Calculated properties

| Crystal | Space group | System | Theory | Remark | Result |
|---|---|---|---|---|---|
| Li3 O10 V5 | P1 | - | r2SCAN+U | the magnetic order is undecided | magnetic moment 0.0 μB per atom |
| As1 Se3 Tl1 | P2_1 | - | HSE06+D3 | - | calculated least direct gap 1.65 eV; calculated band gap with spin-orbit coupling 1.54 eV; density 6.12 g/cm³; energy above competing phases 16 meV/atom |
| Ba16 O15 Sb1 | Fmmm | - | r2SCAN0 | - | largest atomic moment 0.43 μB; magnetisation 0.00 T |
| Mg1 O5 Sn2 | Cmcm | - | r2SCAN, with faces that a learned potential relaxed and DFT didn't | - | formation energy of a 5 nm particle, from slabs that a learned potential relaxed and DFT didn't -1.960 eV per atom |
| Mg3 Pr4 Rh2 | P2/m | - | r2SCAN | −0.04 eV and +0.21 eV on other faces | adsorption energy of CH3 by r2SCAN 0.29 eV |
| CaSmAlO4 | I4mm | (110) surface | HSE06, as a correction to r2SCAN+rVV10 | 4f levels left out | ionisation energy by HSE06 7.21 eV; electron affinity by HSE06 at the most stable face 2.39 eV |
| La3Cu11 | Immm | - | r2SCAN+rVV10 | - | shear modulus 32 GPa; Young's modulus 86 GPa |
| As2 Se1 Te2 | R-3m | interstitial Cl (Cl_i) | the study of a defect (r2SCAN+rVV10, against HSE06's band edges) | - | defect's formation energy in mid-gap, under the growth that favours it 1.67 eV; interstitial's formation energy in mid-gap, from its element 0.47 eV |